Calculated properties

We ran r2SCAN meta-GGA on FePd4Ni4 [C2/m] and found that its volume per atom is 13 Å^3/atom.

When CsAgO2 [Pmmm] is calculated with evGW@r2SCAN, the calculated band gap Eg is 3.1 eV.